First-principles data

compound & space group & system & theory & remark & result & lab value \\
\hline
Ba$_{2}$PbTe$_{3}$ (barium lead telluride) & No. 164 & (0001)-plane biaxial strain: -2% & HSE06 & - & calculated band gap 2.4 eV & - \\
Fe7Al & Fm-3m & on the lattice of Ni7Al & r²SCAN & - & mean distance to the nearest neighbour 2.477 Å; mean distance from the Fe site to its 12 nearest neighbours 2.477 Å & - \\
TaCo2 & I41/amd & - & GGA-PBEsol & - & density of states within about 0.4 eV of the Fermi level 0.640 states/eV per atom & - \\
Cu2MnSiS3Se & Cm & at 2.5 GPa & optPBE-vdW & - & largest spin moment on one atom 4.137 μB & - \\
In2Al3AsP4 & R3m & - & GGA-PBEsol & - & mean electron mass 0.35 electron masses & - \\
BaFLuTe$_{2}$ & No. 123 & - & DD-PBE0 & - & calculated band gap 1.6 eV & - \\
Zr$_{5}$Ge$_{3}$ (zirconium germanide) & No. 193 & (0001)-plane biaxial strain: +2% & PET-MAD-S 1.6 (machine-learned potential) & - & volume 21 Å³ per atom & - \\
Fe-Sn compound Fe$_{7}$Sn & No. 139 & - & r²SCAN & doubtful: it includes the strain energy of another functional's geometry & energy of formation 0.1 eV per atom & - \\
V-Pt compound V$_{5}$Pt & No. 12 & - & PET-OMat-S (machine-learned potential) & - & lowest optical phonon at the zone centre (negative if imaginary) 137.3 cm⁻¹ & - \\
copper zinc silicon sulfide (Cu$_{2}$ZnSiS$_{4}$) & No. 31 & +4.5% uniaxial deformation along [010], cell otherwise fixed & r2SCAN0 & - & calculated smallest direct gap 3.564 eV & unstrained Cu2ZnSiS4 (wurtz-stannite, Pmn21): smallest direct gap 3.32 eV (300 K) \\
MoTiSe4 & C2/m & - & LDA & - & density of states within about 0.2 eV of the Fermi level 0.641 states/eV per atom & - \\
Ta-Ru-Cu-Pt compound TaRuCuPt & No. 47 & - & rSCAN & doubtful: it includes the strain energy of another functional's geometry & energy of formation -0.4 eV per atom & - \\
MoVGaC (molybdenum vanadium gallium carbide) & No. 164 & - & GGA-PBEsol & - & energy of formation -0.4 eV per atom & - \\
KNbO3 & Pm-3m & +3% uniaxial strain along [001] & rSCAN & - & onset of strong absorption (10 per μm) 2.747 eV; reflectance at 589 nm 20.64 %; refractive index at 589 nm 2.665; extinction coefficient at 589 nm 0.000; refractive index at 193 nm 1.440; extinction coefficient at 193 nm 0.658 & unstrained KNbO3 (Amm2): refractive index 2.3 \\
Cu-Sn compound Cu$_{5}$Sn & No. 65 & 4 GPa & GGA-PBEsol & - & density of states within about 0.2 eV of the Fermi level 0.280 states/eV per atom & - \\
Cs2UO4 & I4/mmm & - & r²SCAN & - & lowest optical phonon at the zone centre (negative if imaginary) 67.21 cm⁻¹; mean electronic relative permittivity 3.803; long-wavelength refractive index (mean over directions) 1.950; birefringence (extraordinary less ordinary index) -0.205 & - \\